Computed values

When single Cu atom on S-deficient freestanding monolayer 1T-TiS$_{2}$, one S atom removed from the top surface is calculated with RPBE on r2SCAN+rVV10 geometries (remark: the same calculation in r2SCAN+rVV10 missed its lab check), the binding energy at the global-minimum site with respect to the free atom, positive if bound is 2.35 eV, the energy at the penetration transition state, referenced to the free atom is -0.96 eV, the energy at the most stable site relative to an adatom on the pristine sheet is 0.20 eV and the energy relative to an adatom on the pristine sheet at the transition state for passing through is 1.59 eV.
When gaseous BCl(dmp) (name: chloro(3-dimethylaminopropyl)boron) is calculated with ωB97M-V//ωB97X-D3(BJ) (remark: not checked against measurements), the adiabatic ionization energy is 4.46 eV.